Computed values

MACE-MPA-0 (machine-learned potential) predicts that BaNbO3 (P63/mmc) has an E_f of -2.88 eV per atom.
PET-OMAD-S (machine-learned potential) gives trigonal ordered Ge0.5Si4.5C (P3m1) a C44 of 42.77 GPa.
BLYP predicts that neutral Li in an interstitial position (Li_{i}) in rock-salt CdS (supercell of 32 atoms, under cadmium-rich conditions) (remark: doubtful: it includes the strain energy of another functional's geometry) has a formation enthalpy of -0.24 eV.
GGA-PBEsol predicts that a (010) slab of orthorhombic WNbO4 (Cmmm) (thickness t = 7.0 Å) has a γ_surf of 1.14 J/m^2.
PET-OMAD-S (machine-learned potential) gives InGaAl5PAs6 (Cm) an E_f of -0.39 eV per atom.
DFT-LDA gives a neutral vacancy on the Se sublattice (VSe) (site 2 of 2) in monoclinic ZrMoSe2Te2 (Pm) (24-atom supercell) a near-Fermi-level density of states (DOS, window half-width ≈ 0.4 eV) of 0.537 states/eV per atom.
r²SCAN gives rhombohedral ordered Sn0.1Ge0.6Si0.3 (R3m) a near-Fermi-level density of states (DOS, window half-width ≈ 0.4 eV) of 0.047 states/eV per atom.
GGA-PBEsol gives substitutional Pb on the Bi site (PbBi) in rhombohedral BiFeO3 (1 in every 6 substituted) an energy of substitution of 0.65 eV.
GGA-PBEsol predicts that a neutral vacancy on the Sb sublattice (VSb) in a sheet of BiSbSe3 (35-atom cell, chemical potentials of the pure elements) has a formation enthalpy of 2.45 eV.
MACE-MPA-0 (machine-learned potential) gives monoclinic WGeSi (Cm) (remark: without LO-TO splitting) a highest Γ-point phonon frequency of 340 cm^-1.
DFT-LDA predicts that a 2D sheet of orthorhombic ordered WS0.5Se1.5 (Pmn21) (1 ML) (remark: doubtful) has an E_vac − E_VBM of 5.53 eV.
GGA-PBEsol predicts that a (100) slab of orthorhombic V2RuCoGe2 (Pmn21) (thickness t = 3.8 Å) has a near-Fermi-level density of states (DOS, window half-width ≈ 0.2 eV) of 0.955 states/eV per atom.